Calculations on an O atom (bonded to 1 In and 2 Ga; 2.80 Å from the defect) at interstitial H (charge -1; as a hydroxyl; nearest metals Zn at 2.4 Å, Zn at 2.4 Å, Ga at 2.6 Å, In at 2.7 Å and Ga at 3.0 Å) in amorphous indium gallium zinc oxide with an atomic ratio of In:Ga:Zn = 1:3:6 with DFT (r2SCAN) (remark: such values missed their lab check; a learned potential made the glass; metals trap two of the electrons, and in HSE06 such forms are almost never as stable as charge +1; includes a lasting rearrangement of the glass) yield a NQCC C_Q for ¹⁷O of 5.14 MHz and an asymmetry parameter η of the electric field gradient tensor of 0.23.